Crystal, Space group, System, Theory, d_NN(Os) in the bulk [Å], Löwdin partial charge of Os in bulk material [e]
molybdenum, "Im-3m, #229", "Os substituting for Mo at a ⟨100⟩ edge dislocation, Burgers vector ⟨100⟩, line along ⟨011⟩, glide plane (011), one defect per 8.9 Å of line", PBEsol, 2.72, 0.20